Simulation summary

Task: estimate the HSE06 ΔSCF on r2SCAN+rVV10 geometries result for a surface O atom (bonded to H and Hf, and to Si of the adsorbate; donating an H bond to F; 0.2 Å above the adsorbate-free surface's top heavy atom) beside reacted SiMe3F (split into C3H9Si (on O) and F (on Hf)) on hydroxylated monoclinic HfO2(-111), with 2.3 terminal OH and 2.3 bridging OH per nm² (coverage 0.76 per nm²) (remark: its lab check passed, but had no case like this; other products may be lower).
Answer: core-level O 1s binding energy (from the vacuum level of the adsorbate-free surface, calibrated to one measured line) 537.67 eV and core-level O 1s binding-energy shift (relative to the substrate's own line) 2.48 eV